Calculated properties

According to HSE06 hybrid DFT, an N vacancy near the Si3N4/polar-GaN interfaces (depth 3.9 Å in the GaN, Ga-polar (0001) face against Si3N4, interface 1) (remark: one site in one model; shallow levels aren't counted) has a stable charge with the Fermi level at the VBM of GaN of 3 e and a stable charge with the Fermi level at the CBM of GaN of -1 e.